Computed values

hexagonal MnSe (No. 194), (10$\bar{1}$0)-plane biaxial strain: +1%
functional: GGA-PBE
net magnetization: 0.00 Bohr magnetons per atom

rhombohedral Co$_2$CaB$_2$O$_7$ (No. 161)
functional: r²SCAN
net magnetization: 0.06 Bohr magnetons per atom

Hf2ZrV (Imm2), +1% biaxial strain in the (001) plane, other dimensions held
functional: GGA-PBEsol
net magnetization: 0.49 Bohr magnetons per atom

tetragonal BaMnPBi (No. 119), same cell size and shape as BaMnPSb
functional: GGA-PBEsol
net magnetization: 0.00 Bohr magnetons per atom

rhombohedral MnInF$_3$ (No. 160)
functional: GGA-PBEsol
net magnetization: 1.00 Bohr magnetons per atom

monoclinic Cu$_2$Na$_2$TeO$_6$ (No. 12)
functional: revPBE+D3(BJ)
net magnetization: 0.00 Bohr magnetons per atom

Fe3Cu (Cmmm)
functional: DFT-LDA
net magnetization: 1.34 Bohr magnetons per atom

orthorhombic NiPtCo$_2$ (No. 47)
functional: GGA-PBEsol
net magnetization: 1.12 Bohr magnetons per atom

tetragonal RhSr$_2$O$_4$ (No. 139), at a pressure of 9 GPa
functional: r²SCAN
net magnetization: 0.16 Bohr magnetons per atom

tetragonal NiRb$_2$O$_2$ (No. 139)
functional: WC
net magnetization: 0.40 Bohr magnetons per atom

orthorhombic NiVAs (No. 62)
functional: GGA-PBE
net magnetization: 0.00 Bohr magnetons per atom

monoclinic ordered RbCuCl$_{1.5}$Br$_{1.5}$ (No. 8), same cell size and shape as Cs$_2$Cu$_2$Cl$_3$Br$_3$
functional: GGA-PBEsol
remark: doubtful
net magnetization: 0.00 Bohr magnetons per atom

orthorhombic Ni$_3$Fe$_5$ (No. 65)
functional: GGA-PBE
remark: doubtful
net magnetization: 1.14 Bohr magnetons per atom
observed: Fe0.625Ni0.375 (alloy): saturation moment per atom 1.914 μB (2 K, mean moment, mainly fcc)

GaVS2Se2 (P-6m2)
functional: GGA-PBE
net magnetization: 0.22 Bohr magnetons per atom

hexagonal CoRh (No. 187)
functional: DFT-LDA
net magnetization: 1.21 Bohr magnetons per atom

VSSe, two-dimensional structure, biaxial strain ε$_∥$ = -0.5%
functional: PW91
net magnetization: 0.33 Bohr magnetons per atom